Calculated properties

Compound & Case & Method & Remark & Isotropic ⁷³Ge hyperfine coupling a [MHz] & Axial ⁷³Ge hyperfine coupling b (A∥ = a + 2b) [MHz] \\
\hline
zinc blende SiGe & Ge vacancy (V$_{\mathrm{Ge}}$), an ordered alloy, charge -2, spin 1, about D2d symmetry, nucleus: Ge with 4 Si at 2.40 to 2.41 Å, 6.26 Å from the atom with the most spin, mean of 8 alike & DD-PBE0 on HSE06 geometries & a lower, rearranged state exists; the state is in doubt; the isotropic part lacks core polarization & -0.91 & -0.19 \\
quartz-type germanium(IV) oxide & defect pair of an O vacancy and a H interstitial (V$_{\mathrm{O}}$–H$_{\mathrm{i}}$), charge 0, spin 1/2, about C1 symmetry, nucleus: Ge with 3 O at 1.78 to 2.17 Å, 2.78 Å from the atom with the most spin & PBEsol on HSE06 geometries & this charge is never the stable one; the isotropic part lacks core polarization & -574 & -2.71 \\